Ga$_{2}$O$_{3}$ in the amorphous phase, O atom (bonded to 3 Ga; 2.91 Å from the defect) at interstitial H (charge +1; as a hydroxyl; nearest metals Ga at 2.5 Å, Ga at 2.7 Å, Ga at 2.8 Å, Ga at 2.8 Å and Ga at 2.8 Å) / r2SCAN (remark: such values missed their lab check; a learned potential made the glass) / C_Q (e²qQ/h) of ¹⁷O 4.95 MHz / asymmetry η$_{Q}$ of the quadrupole coupling tensor 0.25